Calculated properties

H-decorated O vacancy near the interface of amorphous Al2O3 on amorphous SiO2, at a depth of 0.5 Å in amorphous SiO2 from interface 1 by hybrid DFT (HSE06) (remark: one site in one model; the defect moves or rebonds away from this site; includes a wider rearrangement of the stack; not checked against measurements) => Eb (positive if bound) vs. interstitial H 4.3 Å into amorphous SiO2, EF at the conduction band minimum of amorphous Al2O3 0.64 eV